DFT results

crystal	space group	method	modulus of elasticity in shear [GPa]	elastic modulus (E) [GPa]
SiPCl	R3m, no. 160	r2SCAN+rVV10	19	48